Calculated properties

Calculations on a two-dimensional (2D) nanosheet of GeGaSbSe in P3m1 (1-layer) with HSE12 yield a theoretical smallest valence-to-conduction band gap at the same k-point of 1.544 eV and a direction-averaged hole mass mh (harmonic mean) of 0.139 m₀. Calculations on the In3Al2N2P3 (010) surface in Imm2 (5.8 Å slab) with TASK yield a theoretical smallest valence-to-conduction band gap at the same k-point of 1.090 eV. Calculations on the NaYTl2Cl6 (11-20) surface in R-3 (15.0 Å slab) with HISS yield a theoretical smallest valence-to-conduction band gap at the same k-point of 5.149 eV. With HSE06, we obtain for the (11-20) surface of RbAlSbH in R3m (8.7 Å film) a theoretical smallest valence-to-conduction band gap at the same k-point of 1.808 eV.